First-principles data

formula	symmetry	case	method	remark	defect formation energy [eV]
gallium aluminum arsenide GaAlAs2	P3m1, #156	Al_i^{0} defect, under -0.8% of biaxial strain in the (0001) plane, 36-atom cell, from the pure elements	DFT-PBEsol	-	1.94
TiO2	Pnma	neutral O vacancy (2-fold site), 24-atom cell, O-rich	DFT-PBEsol	doubtful: it includes the strain energy of another functional's geometry	6.01
B2 NiAl	-	H_i^{0} defect, 32-atom cell, Ni-rich	DFT-r2SCAN	doubtful: it includes the strain energy of another functional's geometry	0.84
hafnium tantalum carbide HfTa2C3	P-3m1, #164	V_Ta^{0} defect (site 2 of 3), 48-atom cell, from the pure elements	DFT (LDA)	doubtful: it includes the strain energy of another functional's geometry	5.40
Ga2SeS	P-3m1, #164	Ga_Se^{0} defect (site 1 of 2), 48-atom cell, from the pure elements	PET-OMat-S+D3(BJ) (machine-learned potential)	-	2.96
rock-salt CdO	-	V_O^{0} defect, 32-atom cell, Cd-rich	MACE-MPA-0 (machine-learned potential)	-	0.89
TaNbTiN3	P3	neutral Ta-on-Ti antisite, 36-atom cell, from the pure elements	DFT-PBEsol	-	0.31
Al4Se3S	Cm, #8	Al_S^{0} defect, 32-atom cell, from the pure elements	r2SCAN+D3(BJ)	-	5.03